According to ωB97M-V/SMD//B3LYP-D4, the aqueous reaction with reactants HF and SiH(GeH3)2(SiH3) and products SiF(GeH3)2(SiH3) and H2 (1 mol dm⁻³ in pure water, undissociated forms, no explicit solvent) (remark: checked against only a few measurements; the continuum hydrates HF too weakly) has a reaction free energy at 25 °C of -69.4 kJ mol⁻¹ and a reaction electronic energy of -64.4 kJ mol⁻¹.

According to PBE0-D3(BJ)/SMD//B3LYP-D4, the aqueous reaction with reactants CH3C(O)OOH and SiH(SiH3)3 and products CH3COOH and Si(OH)(SiH3)3 (1 mol dm⁻³ in pure water, undissociated forms, no explicit solvent) (remark: checked against only a few measurements) has a reaction free energy at 25 °C of -386.7 kJ mol⁻¹.